First-principles data

With LAK, we obtain for an ultrathin sheet of gallium sulfide (GaS) (biaxial strain ε_∥ = +1.5%) an ionisation energy of 6.53 eV.

Calculations on an ultrathin sheet of molybdenum oxide (MoO3) with WC yield an ionisation energy of 8.18 eV.

Calculations on an ultrathin sheet of GeSc2Te4 (uniaxial strain of +1.6% parallel to the shortest primitive vector) with HSE06 yield an ionisation energy of 5.55 eV.

With HSE06@PBE, we obtain for a sheet of GeBi2Te4 (remark: doubtful) an ionisation energy of 4.85 eV.

With PBEsol, we obtain for a sheet of GeS (on the lattice of GeSe) an ionisation energy of 5.12 eV.

Calculations on an ultrathin sheet of InGaSSe with LDA (remark: doubtful) yield an ionisation energy of 6.55 eV.

Calculations on an ultrathin sheet of HfZrN2Cl2 with HSE06 (remark: doubtful) yield an ionisation energy of 7.33 eV.

Calculations on an ultrathin sheet of copper gallium bromide (CuGaBr4) (biaxial strain ε_∥ = +4%) with PBEsol yield an ionisation energy of 5.25 eV.

With HSE06@PBE, we obtain for an ultrathin sheet of Ge2PBr (uniaxial strain of +2.4% parallel to the shortest primitive vector, no Poisson relaxation) an ionisation energy of 5.77 eV.

Calculations on an ultrathin sheet of ScGe2SbS5 (biaxial strain ε_∥ = +1%) with TPSS (remark: doubtful) yield an ionisation energy of 6.56 eV.

Calculations on an ultrathin sheet of bismuth indium sulfide (BiInS3) with PBEsol yield an ionisation energy of 6.43 eV.

With PBE, we obtain for an ultrathin sheet of Sb2SeTe2 (biaxial strain ε_∥ = +1%) an ionisation energy of 5.09 eV.